{"compound": "amorphous InGaZnO4 cooled from the melt at 270 K/ps", "system": "O atom (bonded to 2 In and 2 Zn at 1.92 to 2.30 Å), quenched structure 3, no defects", "method": "r2SCAN with semicore states", "remark": "such values missed their lab check; a learned potential made the glass", "¹⁷O quadrupole coupling constant (C_Q) [MHz]": 0.89}
{"compound": "amorphous Ga2O3", "system": "O atom (bonded to 3 Ga; 3.77 Å from the defect) at interstitial H (charge +1; as a hydroxyl; nearest metals Ga at 2.4 Å, Ga at 2.6 Å, Ga at 2.6 Å, Ga at 3.1 Å and Ga at 3.4 Å)", "method": "r2SCAN", "remark": "such values missed their lab check; a learned potential made the glass; includes a lasting rearrangement of the glass", "¹⁷O quadrupole coupling constant (C_Q) [MHz]": 5.90, "asymmetry parameter of the nuclear quadrupole interaction": 0.39}
{"compound": "am-In2O3", "system": "O atom (bonded to 4 In at 2.12 to 2.25 Å), quenched structure 1, no defects", "method": "r2SCAN with semicore states", "remark": "such values missed their lab check; a learned potential made the glass", "¹⁷O quadrupole coupling constant (C_Q) [MHz]": -2.44}
{"compound": "amorphous mixed oxide of indium, gallium and zinc in the atomic proportions 2:1:1", "system": "O atom (bonded to 3 In and 1 Zn; 3.47 Å from the defect) at interstitial H (charge +1; as a hydroxyl; nearest metals In at 2.6 Å, In at 2.8 Å, Ga at 2.8 Å, In at 2.9 Å and Ga at 3.1 Å)", "method": "r2SCAN", "remark": "such values missed their lab check; a learned potential made the glass", "¹⁷O quadrupole coupling constant (C_Q) [MHz]": 3.39, "asymmetry parameter of the nuclear quadrupole interaction": 0.32}
{"compound": "amorphous In-Ga-Zn oxide (In:Ga:Zn = 2:1:2)", "system": "O atom (bonded to 1 In and 3 Zn; 3.69 Å from the defect) at interstitial H (charge -1; as a hydroxyl; nearest metals Zn at 2.4 Å, In at 2.5 Å, Zn at 2.7 Å, Zn at 2.7 Å and In at 2.9 Å)", "method": "LAK on r2SCAN geometries", "remark": "such values missed their lab check; a learned potential made the glass; metals trap two of the electrons, and in HSE06 such forms are almost never as stable as charge +1; includes a lasting rearrangement of the glass", "¹⁷O quadrupole coupling constant (C_Q) [MHz]": -2.24}